DFT results

According to DFT (r2SCAN), CaNi4In [F-43m, No. 216] (element: H) has an average binding energy of inserted H of 0.46 eV.

At the DFT (r2SCAN) level, Lu3PdZn2In3 [P-62m, No. 189] (element: H) shows an average binding energy of inserted H of 0.55 eV.

According to DFT (r2SCAN), MnNi4Pt [Amm2, No. 38] (element: H) has an average binding energy of inserted H of -0.06 eV.